Computed values

C16H30N2O4 in C2 | HSE06 | calculated energy gap 6.6 eV
monoclinic MoMgCa$_2$O$_6$ in No. 14 | r2SCAN | bulk modulus B 149 GPa
orthorhombic AlCrB$_4$ in No. 71 | r2SCAN | real part of the dielectric function at 633 nm 7.9 | imaginary permittivity ε″ at 633 nm 12
orthorhombic InZnCa$_3$ in No. 63 | r2SCAN | reflectivity at 450 nm 50 % | reflectivity at 550 nm 54 % | reflectivity at 633 nm 71 % | reflectivity at 650 nm 72 %
monoclinic C$_9$H$_{11}$N$_3$O$_2$S in No. 9 | HSE06 | calculated energy gap 3.3 eV
monoclinic C$_{14}$H$_8$N$_2$ in No. 15 | r²SCAN+rVV10 | energy above the convex hull 256 meV per atom | E$_{coh}$ 5.57 eV/atom | volumetric mass density 1.42 g/cm3
monoclinic SrSF in No. 12 | r2SCAN | second-order elastic constant C$_{44}$ 30.4 GPa | second-order elastic constant C$_{55}$ 30.1 GPa | second-order elastic constant C$_{66}$ 36.8 GPa | second-order elastic constant C$_{15}$ -0.8 GPa | second-order elastic constant C$_{25}$ -3.2 GPa | second-order elastic constant C$_{35}$ 14.0 GPa
trigonal ThKCsBr$_6$ in No. 163 | r²SCAN+rVV10 shifted to the HSE06 gap | direct absorption onset at α = 1 μm⁻¹ 5.88 eV | calculated optical absorption onset relative to E$_g$ 0.12 eV | direct absorption onset at α = 10 μm⁻¹ 5.92 eV | coefficient of direct absorption for 589 nm light 0.00 per μm | ideal PCE at 0.5 μm absorber thickness (direct transitions only) 0.0 %
tetragonal GaMnFe$_2$ in No. 139 | r2SCAN | magnetization 2.00 T | spin polarization of the density of states at the Fermi level -66 %
triclinic C$_{14}$H$_{20}$CoN$_8$O$_8$ in No. 2 | r²SCAN+rVV10 | net magnetic moment μ 0.1 μ_B/atom
orthorhombic Ag$_8$Ba$_2$S$_7$ in No. 31 | r²SCAN shifted to the HSE06 gap | calculated optical absorption onset relative to E$_g$ 0.18 eV | direct absorption onset at α = 10 μm⁻¹ 2.64 eV | coefficient of direct absorption for 589 nm light 0.60 per μm | ideal PCE at 0.5 μm absorber thickness (direct transitions only) 17.9 %
LaPtSn in P-62m | r2SCAN | bulk modulus B 101 GPa
trigonal C$_6$H$_6$IN in No. 145 | r²SCAN+rVV10 | shear elastic modulus 5.0 GPa | Young's modulus 13.0 GPa | Poisson's coefficient ν 0.31 | volumetric mass density 2.28 g/cm3 | bulk modulus 11.0 GPa | elastic anisotropy index Aᵁ 1.6
orthorhombic NiLa$_2$Ge$_3$ in No. 69 | r2SCAN | ε$_2$^inter(3 eV) 13 | ε$_2$^inter(5 eV) 9.1
Sn3Sb2Se6 in P-3 | r²SCAN+rVV10 | tin 5s occupation number per atom 1.9 | band center ε_5s − E$_F$ of occupied Sn states -6.83 eV | tin 5p occupation number per atom 1.7 | antimony 5s occupation number per atom 1.8 | band center ε_5s − E$_F$ of occupied Sb states -10.05 eV | antimony 5p occupation number per atom 2.6
monoclinic C$_{12}$H$_6$F$_6$N$_2$O in No. 15 | r²SCAN+rVV10 | formation energy -0.6 eV/atom
La4RhPt2 in C2/m | r2SCAN | lanthanum 5d occupation number per atom 2.0 | band center ε_5d − E$_F$ of occupied La states -2.23 eV | lanthanum 4f occupation number per atom 0.2 | band center ε_4f − E$_F$ of occupied La states -2.39 eV | rhodium 4d occupation number per atom 8.4 | band center ε_4d − E$_F$ of occupied Rh states -2.36 eV
triclinic Mn$_3$O$_4$F$_2$ in No. 2 | r²SCAN+U shifted to the HSE06 gap | calculated optical absorption onset relative to E$_g$ 0.28 eV | direct absorption onset at α = 10 μm⁻¹ 2.73 eV | coefficient of direct absorption for 589 nm light 0.00 per μm | ideal PCE at 0.5 μm absorber thickness (direct transitions only) 11.4 %
triclinic CrMgP$_2$O$_7$ in No. 2 | r²SCAN+U | chromium 3d occupation number per atom 4.4 | normalized first moment of the occupied Cr 3d projected density of states about the VBM -1.29 eV | phosphorus 3p occupation number per atom 1.0 | normalized first moment of the occupied P 3p projected density of states about the VBM -7.31 eV | oxygen 2p occupation number per atom 4.9 | normalized first moment of the occupied O 2p projected density of states about the VBM -5.13 eV
Hf2TiSi2 in P4/mbm | r2SCAN | shear elastic modulus 108 GPa | Young's modulus 261 GPa | Poisson's coefficient ν 0.21 | volumetric mass density 8.92 g/cm3 | bulk modulus 151 GPa | elastic anisotropy index Aᵁ 0.25
tetragonal MgBa$_2$ in No. 123 | r2SCAN | formation energy 0.0 eV/atom
tetragonal MgY$_2$Si$_2$ in No. 127 | HSE06 | calculated energy gap 0.0 eV
cubic SnRhRuMn in No. 216 | r2SCAN | bulk modulus B 194 GPa
triclinic RuZnLaBaO$_6$ in No. 1 | r2SCAN | formation energy -2.4 eV/atom